| Crystal | Symmetry | Method | Calculated VBM–CBM gap [eV] |
|---|---|---|---|
| GaAl2PSb2 | Cm | HSE | 1.36 |
| Y2BiPS2 | P-4m2 | HSE | 0.00 |